First-principles data

[HSE06 hybrid DFT] alpha-Al2O3 (R-3c), Cl on O's site next to Ge on Al's site, charge -1, spin 1/2, about C1 symmetry, nucleus: O with 4 Al at 1.86 to 1.99 Å, 2.81 Å from the atom with the most spin: net p spin on the atom (in its PAW sphere) = 0.023 electrons
[rev-vdW-DF2] hydroxylated monoclinic HfO₂(1̄11) with terminal and bridging OH densities of 2.3 and 2.3 nm⁻² respectively, ordered monolayer of the aminosilane C22H49NSi (O-H* + R-SiMe2(NMe2) → O-SiMe2R* + HNMe2, R = octadecyl), 2.29 molecules per nm², 1 per cell (remark: not checked against measurements): reaction energy per molecule (from the uncoated surface and the gas, negative if favourable) = -2.35 eV, reaction energy per area (from the uncoated surface and the gas, negative if favourable) = -5.4 eV/nm²
[r²SCAN+rVV10//rev-vdW-DF2] CH₂C(CH)CH₂ adsorbed on the Hf/N-terminated HfN(100) surface (remark: the same calculation in rev-vdW-DF2 missed its lab check): formation energy (against CH4(g) and H2(g)) = 3.52 eV
[r²SCAN+rVV10] low-cristobalite SiO₂(101) (single-silanol coverage: 4.9 nm⁻²), band of the rock of CH3 bonded to Si (mixed with the antisymmetric Si-C stretch of CH3 bonded to Si; the 3rd highest in wavenumber of 3 such; 2 modes per cell) at the reacting site before the step O-SiMe3* + HfCl4 → O-HfCl3* + SiMe3Cl (earlier: SiMe3(NMe2) binds at O-H and loses NMe2 as HNMe2), 1.6 nm² cell (remark: such values missed their lab check in r2SCAN+rVV10; less sure, as it couples to atoms that were held): harmonic wavenumber of the band's lowest mode = 665 cm-1, harmonic wavenumber of the band's highest mode = 694 cm-1
[DFT (PBEsol)] Si(100)-(2×1) surface made up of H–Si–Si–OH dimers with all OH groups on one side of the row, band of the bend of OH bonded to Hf and Si (one mode per cell) at the reacting site before the step O-H* + O-HfCl3* → (O)2HfCl2* + HCl (earlier: HfCl4 binds at O-H and loses Cl as HCl), 1.2 nm² cell (remark: not checked against measurements): infrared intensity (per cell, field normal to the surface) = 230 km/mol
[rev-vdW-DF2] substitutional C on one Al site 5.7 Å below the Al-terminated NiAl(100) surface, C relaxes off the site (remark: this method missed its lab check on pure metals; the clean slab may be magnetic; a host atom moved far off its site; metastable, as a structure with a displaced host atom lies lower): substitution energy (C taken from gaseous CH4 minus 2 H2, Al returned to solid Al) = 5.13 eV
[HSE06 hybrid DFT] zinc-blende boron nitride, B-on-N antisite defect (BN), charge +3, spin 1/2, about C1 symmetry, nucleus: B with 4 N at 1.53 to 1.61 Å, 2.32 Å from the atom with the most spin (remark: this charge is never the stable one; in a test radical the isotropic part was over 25% off the all-electron value): isotropic ¹¹B hyperfine coupling a = 13.9 MHz, axial ¹¹B hyperfine coupling b (A∥ = a + 2b) = 1.47 MHz
[ωB97M(2) with measured sublimation enthalpies] the reaction Ni(acac)2(g) + 6 HCOOH(g) → Ni(s) + 16 CO(g) + 13 H2(g), acac: acetylacetonate (remark: the same calculation in ωB97M-V missed its lab check): reaction enthalpy at 298 K = 13.57 eV
[DD-PBE0 on HSE06 geometries] 2H-aluminium nitride, Ge–O defect pair (GeAl–ON), charge -1, spin 1/2, about C1 symmetry, nucleus: Al with 1 O at 1.84 Å and 3 N at 1.90 to 1.96 Å, 2.77 Å from the atom with the most spin (remark: this charge is never the stable one; the isotropic part lacks core polarization): isotropic ²⁷Al hyperfine coupling a = 66.3 MHz, axial ²⁷Al hyperfine coupling b (A∥ = a + 2b) = 10.6 MHz
[HSE06//r²SCAN+rVV10] 4H-SiC(000-1), with one H on each top C atom, after replacing 6.1 H per nm² by I, 0.98 nm² cell (remark: on the hexagonally stacked one of this polytype's two terraces; r2SCAN+rVV10 missed its lab check on level shifts): shift of the vacuum level from the unmodified surface (against the potential deep in the slab) = 1.29 eV
[r2SCAN meta-GGA] amorphous In-Ga-Zn oxide (In:Ga:Zn = 1:1:2), H atom (neighbours Ga at 1.64 Å (which has 4 O), In at 2.21 Å (4 O); nearest O at 2.40 and 2.51 Å) at interstitial H (charge -1; as H on metal; nearest metals Ga at 1.6 Å, In at 2.2 Å, Zn at 2.6 Å, Zn at 2.7 Å and Ga at 3.6 Å) (remark: such values missed their lab check, which had only other elements; a learned potential made the glass; usually not the lowest form at this charge; includes a lasting rearrangement of the glass): quadrupole coupling C_Q of ²H = 0.051 MHz, field-gradient asymmetry η = 0.40
[r²SCAN+rVV10//rev-vdW-DF2] surface reaction CH₃CH₂OH_ads → CH₃CH₂O_ads + H_ads on Ir(111) with 2.9 × 10¹⁴ cm⁻² of preadsorbed PF₃, 1.03 nm² cell (remark: not checked against measurements): reaction energy (each species adsorbed separately) = 0.15 eV
[HSE06 hybrid DFT] β-gallium sesquioxide (C2/m), Al–Fe defect pair (AlGa–FeGa), charge +1, spin 2, on the Ga site with 6 O at a mean 2.00 Å and the Ga site with 6 O at a mean 2.00 Å, about C1 symmetry (remark: the ground state is unsure): net spin on all the Al atoms = 0.00 electrons, net spin on all the Fe atoms = 3.65 electrons, net spin on all the Ga atoms = 0.03 electrons, net spin on all the O atoms = 0.32 electrons
[HSE06 on r²SCAN geometries] amorphous 2:1:3 indium-gallium-zinc oxide, Ga atom (bonded to 4 O; to 5 O without the defect; 2.15 Å from the defect) at an O vacancy (charge 0; the missing O was bonded to 2 In, 1 Ga and 1 Zn; nearest metals In at 1.7 Å, Zn at 1.9 Å, Ga at 2.1 Å, In at 2.7 Å and Zn at 3.7 Å) (remark: such values missed their lab check; a learned potential made the glass): quadrupole coupling C_Q of ⁷¹Ga = 26.4 MHz
[DD-r²SCAN] zinc-blende Si₀.₅Ge₀.₅ (F4̄3m), Ga–vacancy defect pair (GaSi–VGe), an ordered alloy, net spin 0 μB at charge +1 and 1 μB at charge 0 (remark: the same atoms are lower as another defect; the carrier changes its orbital on the way; such barriers missed their lab check, and real ones can be far lower): Marcus capture barrier (electron capture at charge +1) = 2.10 eV, classical capture barrier from the configuration-coordinate curves (hole capture at charge 0) = 0.01 eV, Marcus capture barrier (hole capture at charge 0) = 0.00 eV
[r²SCAN+rVV10//rev-vdW-DF2] surface reaction (CH₃)₃CNH₂_ads → (CH₃)₃CNH_ads + H_ads on Mo(110) with 2.7 × 10¹⁴ cm⁻² of preadsorbed CH₂CHCH₂, 1.12 nm² cell (remark: the same calculation in rev-vdW-DF2 missed its lab check on clean surfaces' barriers; the barrier may be too high, as the path starts above the reactants' lowest state): activation barrier from the adsorbed reactant = 0.92 eV, energy of the transition state less that on the clean surface, both relative to the gas = 0.73 eV
[HISS] near-interface Si_C centre for SiO₂ on the polar faces of 4H-SiC, interface model 3, 0.5 Å into the 4H-SiC from interface 2, the C face, (000-1), of 4H-SiC against SiO2, at a site bonded to 4 Si (remark: one site in one model; includes a wider rearrangement of the stack; not converged with the cell's size; the same calculation in HSE06 missed its lab check): effective correlation energy U (charge +1) = 0.65 eV
[r²SCAN-D4/SMD//B3LYP-D4] oxidation of the Ge–Si bond in Ge(SiH₃)(OH)₂-SiH₃ (a cluster model of SiGe) by aqueous H₂O₂ in the presence of NH₃, 3 further explicit waters, etchant at 1 mol/L, its parts already together, multistep oxidation (remark: this method missed its lab check; ωB97M-V's barriers for Ge and SiGe are far above those from measured etch rates): log10 of the Eyring rate per bond in s⁻¹ (25 °C, 1 mol/L of preassociated etchant) = 6.6
[r²SCAN+rVV10] metal-ferroelectric-metal stack of (001)-oriented Pca2_1 Hf₀.₅Zr₀.₅O₂ and Co-terminated CoSi₂(001) at zero bias, 8 cation planes thick, ordered alloy, fluorite-type CoSi2 strained to fit the film, abrupt single-domain model, polarization counted from cubic fluorite (remark: this method missed its lab check; the electrode is strained by up to 5.1%; includes any change in the interface's bonding): change in the electron barrier on polarization switching (pointing away from the electrode minus toward it) = -1.59 eV, effective screening length = -0.097 Å
[DD-PBE0 on HSE06 geometries] HfZrO4 (Pc), La on Zr's site next to Ti on Hf's site, polar orthorhombic phase, Hf and Zr in alternate (001) planes, charge -2, spin 1/2, about C1 symmetry, nucleus: Ti with 7 O at 1.92 to 2.48 Å, part of the defect and with the most spin (remark: not checked against measurements): quadrupole coupling eQVzz/h of ⁴⁷Ti = -43.8 MHz
[HSE06 hybrid DFT] wurtzite gallium mononitride (P6₃mc), Mn–F defect pair (Mn_Ga–Fᵢ), charge +2, spin 1/2, about Cs symmetry, nucleus: Mn with 4 N at 1.56 to 1.90 Å, part of the defect and with the most spin (remark: may be spin-contaminated): net spin on the atom (in its Voronoi cell) = 1.722 electrons, net s spin on the atom (in its PAW sphere) = 0.016 electrons, net p spin on the atom (in its PAW sphere) = 0.007 electrons, net d spin on the atom (in its PAW sphere) = 1.666 electrons
[RPBE on rescaled r²SCAN geometries] Al1 C1 Ti2 (P6₃/mmc), one P atom captured by the Ti monovacancy, P next to 5 Ti and 7 Al, one Al atom moved from its own site to a site of Ti (remark: not checked against measurements; the lone vacancy reconstructs, with one Al atom moved from its own site to a site of Ti): binding energy of interstitial P to the vacancy (positive if they attract, without zero-point energy) = 2.70 eV, binding energy of interstitial P to the vacancy (positive if they attract, with zero-point energy from r2SCAN) = 2.73 eV
[RPBE] interphase-boundary diffusion of Ti along coincidence-matched Cu(111)/N-terminated WC-prototype TaN(0001), matched at 4:3 surface cells, rotated by 30°, TaN strained by -0.6% and -0.6% (remark: the same calculation in r2SCAN missed its lab check; an idealized interface; may depend on the cell's width): energy of the Ti interstitial or interstitialcy above the most stable state of Ti there = 2.31 eV
[r2SCAN meta-GGA] ZnTe (F-43m) with Al replacing 3.12% of the Zn atoms (5.6×10²⁰ cm⁻³), periodic array of neutral dopants, at the undoped r2SCAN+rVV10 lattice, no spin-orbit coupling (remark: not checked against measurements; the sampled k-points may miss some valleys): Fermi level above the conduction band edge = 0.573 eV